- InLu3O6 [Pm]: r²SCAN average distance from the Lu site to its first coordination shell 2.245 Å
- ordered LuAl0.5Ga0.5O3 [Cm]: PBEsol average distance from the Lu site to its first coordination shell 2.167 Å
- AlLuO3 [Cm]: PBE average distance from the Lu site to its first coordination shell 2.195 Å
- GaLu3O6 [Cm]: PBE average distance from the Lu site to its first coordination shell 2.202 Å